compound	space group	system	functional	remark	result
ZnHgS2	I-42d	-	optB88-vdW	-	bulk elastic modulus 61 GPa
Ba2Ag5LaSe5S	Cm	-	DFT (r2SCAN)	-	reciprocal of the direction-averaged inverse hole effective mass 0.661 mₑ
MoN	P63/mmc	+1.2% biaxial strain in the (10-10) plane	hybrid DFT (HSE06)	-	mean density of states in a window of roughly ±0.2 eV centred on EF 0.284 states/eV per atom; strain energy 7.445 meV atom⁻¹; direction-averaged in-plane stress σip (positive for tension) 9.989 GPa
monoclinic ordered GaP0.25As0.75	Pm, monoclinic	-	DFT (r2SCAN)	-	average volume per atom 22.1 Å^3/atom
ScIn2YN4	C2/m	-	PET-OMat-S (machine-learned potential)	-	bulk elastic modulus 160 GPa
MgYGaGe2	P3m1	-	DFT-PBEsol	doubtful	bare c-axis plasma frequency ωp,c 2.278 eV
trigonal SnPt3S6Se2	P3m1, trigonal	-	MACE-MPA-0+D3(BJ) (machine-learned potential)	-	C44 13.24 GPa; isotropic Poisson ratio (VRH) 0.304
TiPdPtAu	I-4m2	-	revTPSS	doubtful: it includes the strain energy of another functional's geometry	formation energy from the elements -0.65 eV per atom